crystal & symmetry & case & theory & remark & result \\
\hline
(110) CsCl-type neptunium arsenide surface & - & film 9.7 angstroms in thickness & PBEsol+SOC & - & calculated electronic band gap 0.00 eV \\
(100) La$_4$CoBi$_2$ surface & No. 139 & film 12.4 angstroms in thickness & HISS & doubtful: it includes the strain energy of another functional's geometry & specific surface energy 0.72 J m-2 \\